Task: estimate the r²SCAN result for a stack of monoclinic HfO2(010) between TiN(001) electrodes with 3.7 more O per nm² (remark: one small model of the interface).
Answer: number of Bader electrons gained by the electrode per interface area -4.36 per nm²